Simulation summary

Crystal, Symmetry, Functional, C13 [GPa], C33 [GPa], C44 [GPa], Voigt-Reuss-Hill Poisson ratio ν_VRH, Isotropic aggregate V_P [km s⁻¹], "Speed of sound (shear waves, polycrystal) [km s⁻¹]"
MgScHf, I4mm, DFT (PBEsol), 47.98, 85.98, 55.11, 0.246, 4.355, 2.526